Calculations on reacted AlMe2Cl (split into CH3AlCl (on Ga and N) and CH3 (on Ga)) on bare GaN(10-10) (coverage 1.01 per nm²) with r2SCAN on r2SCAN+rVV10 geometries (remark: other products may be lower) yield a shift of the vacuum level by the adsorbate (relative to the adsorbate-free surface) of 0.11 eV.